DFT results

| compound | theory | remark | reaction threshold energy from thermochemistry at 0 K [eV] |
|---|---|---|---|
| gas-phase ion-pair formation e⁻ + InHMeCl → InMeCl⁺ + H⁻ + e⁻ | CCSD(T)//ωB97X-D3(BJ) | not checked against measurements | 9.14 |